DFT results

surface reaction cyclo[CH(SiCl3)CHCHCHCH](ads) → cyclo[CH(SiCl2)CHCHCHCH](ads) + Cl(ads) on tetragonal MoSi2(112) (Si termination) by rev-vdW-DF2 → Si-Cl separation at the saddle point for the dissociating bond 2.53 Å, ν‡ (magnitude of the imaginary frequency, fixed slab) 162 cm-1, Bader charge on the adsorbate in the transition state (net) -0.80 e, ΔE_ZPE‡ for the forward reaction -0.06 eV